{"compound": "Ca4Ti3O10", "space_group": "Pbca", "method": "r²SCAN+U", "calculated least direct gap [eV]": 3.06}
{"compound": "Mg31TlGe16", "space_group": "I-43m", "method": "r2SCAN", "density [g/cm³]": 3.38, "energy above competing phases [meV/atom]": 24, "cohesive energy [eV/atom]": 2.76, "states at Fermi level [per eV per atom]": 0.14}
{"compound": "Zr", "space_group": "Im3̄m", "system": "without spin polarization", "method": "r2SCAN", "energy of formation [eV per atom]": 0.12}
{"compound": "Ba7 O48 Sc1 Ta16", "space_group": "P3̄1m", "method": "r²SCANh", "density [g/cm³]": 7.07, "energy above competing phases [meV/atom]": 65}
{"compound": "ScWN3", "space_group": "C2/c", "method": "r2SCAN", "shear modulus [GPa]": 56, "Young's modulus [GPa]": 146}
{"compound": "RbCuMnSe2", "space_group": "I-4m2", "method": "r²SCAN+rVV10", "density [g/cm³]": 5.15, "energy above competing phases [meV/atom]": -20, "cohesive energy [eV/atom]": 3.72}
{"compound": "K2 O4 Ru1", "space_group": "Pnma", "method": "r2SCAN", "density [g/cm³]": 3.22, "energy above competing phases [meV/atom]": 33, "cohesive energy [eV/atom]": 4.24}
{"compound": "Ag1 Nb14 O36", "space_group": "Immm", "method": "r2SCAN", "remark": "the magnetic order is undecided", "net moment [μB per atom]": 0.02}
{"compound": "C3 Nb1 Ti5", "space_group": "C2/m", "method": "r2SCAN", "density [g/cm³]": 5.10, "energy above competing phases [meV/atom]": 42, "cohesive energy [eV/atom]": 6.56, "states at Fermi level [per eV per atom]": 0.56}
{"compound": "Na2PdF5", "space_group": "P21/c", "method": "r²SCAN+rVV10", "net moment [μB per atom]": 0.00}
{"compound": "Co4 Ni3", "space_group": "P6₃/m", "method": "PBEsol", "net moment [μB per atom]": 1.21}
{"compound": "As4 Se3", "space_group": "Pnma", "method": "DD-RSH-CAM with spin-orbit coupling", "calculated band gap [eV]": 2.39}
{"compound": "ordered chalcopyrite ZnSnP₂", "system": "(110)-oriented surface", "method": "the study of adsorption in HSE06+D4 (starting from r²SCAN's structures)", "adsorption energy of CO by HSE06+D4 [eV]": -0.70}
{"compound": "Ga8SbP7", "space_group": "F-43m", "method": "derived from HSE06, and from the study of doping limits (r²SCAN, against HSE06's band edges)", "span between the two doping limits [eV]": 2.43}
{"compound": "FeNi4", "space_group": "Cmmm", "method": "r2SCAN", "mean surface energy of the equilibrium shape [J/m²]": 2.36, "flatness of the equilibrium shape": 1.02, "elongation of the equilibrium shape": 1, "sphericity of the equilibrium shape": 0.93, "formation energy of a 5 nm particle [eV per atom]": 0.102}
{"compound": "Ba1 Te3", "space_group": "P4̄2₁m", "method": "r2SCAN", "shear modulus [GPa]": 17, "Young's modulus [GPa]": 42}
{"compound": "Lu2 N2 Pt1", "space_group": "I4/mmm", "system": "(110)-oriented surface", "method": "r2SCAN", "work function [eV]": 3.36}
{"compound": "Cd7 Ga8 Hg1 P8 S8", "space_group": "P1", "method": "r²SCANh", "calculated band gap [eV]": 2.16}
{"compound": "As2 Bi4 Se3", "space_group": "P3̄m1", "system": "(0001)-oriented surface", "method": "r2SCAN", "ionization potential [eV]": 5.86}
{"compound": "In1 Pd3 Tm2", "space_group": "P3̄m1", "system": "(112̄0)-oriented surface", "method": "r2SCAN", "adsorption energy of whole H2S in r2SCAN [eV]": -0.78}
{"compound": "W", "space_group": "Pm3̄n", "system": "(211)-oriented surface", "observed": "W (Im-3m): work function = 4.5 eV ((211) face, photoelectric)", "method": "r2SCAN", "work function [eV]": 4.51}
{"compound": "C4 Hf1 Sc5", "space_group": "C2/m", "system": "(001)-oriented surface", "method": "r2SCAN", "work function [eV]": 2.88}
{"compound": "B4 Ba4 Ca1 Mn1 O28 Si8", "space_group": "Fmm2", "system": "(100)-oriented surface", "method": "r2SCAN", "remark": "perhaps lowered by a distortion", "surface energy [J/m²]": 1.21}
{"compound": "Ge3TeSe2", "space_group": "C2/m", "method": "r²SCAN+rVV10", "energy of formation [eV per atom]": -0.17}
{"compound": "Ba3AsP2", "space_group": "P-62m", "method": "r²SCAN+rVV10", "static permittivity": 13.7}
{"compound": "Hf2 Nb1 Tl1", "space_group": "Cmcm", "method": "r2SCAN", "density [g/cm³]": 13.05, "energy above competing phases [meV/atom]": 41, "cohesive energy [eV/atom]": 5.32, "states at Fermi level [per eV per atom]": 0.88}
{"compound": "Ir2 Ni1 Si1", "space_group": "I4/mcm", "system": "(112)-oriented surface", "method": "r2SCAN", "surface energy [J/m²]": 2.74}
{"compound": "Cu2 Rb1 Sb2", "space_group": "C2/m", "method": "r²SCAN+rVV10", "volume [Å³ per atom]": 25.4}
{"compound": "güggenite (Cu₂MgO₃)", "observed": "ordered moment = 0.32 μB (for Cu, very low temperature)", "method": "r2SCAN", "largest atomic moment [μB]": 0.56, "magnetisation [T]": 0.00, "lead of parallel spins over the best other order [meV per magnetic atom]": -115}
{"compound": "Os1 Pd1 Sb6", "space_group": "C2/m", "method": "r²SCAN+rVV10", "shear modulus [GPa]": 57, "Young's modulus [GPa]": 144}
{"compound": "Be1 Cd3 Te4", "space_group": "I4̄2m", "method": "HSE06+D3", "net moment [μB per atom]": 0.00}
{"compound": "B3 Si1", "space_group": "Imma", "system": "interstitial As atom (Asᵢ)", "method": "r²SCAN, against HSE06's band edges", "defect's donor level, below the conduction-band bottom [eV]": 0.53, "defect's acceptor level, above the valence-band top [eV]": 1.65, "defect's deepest level, from the nearer band edge [eV]": 1.07}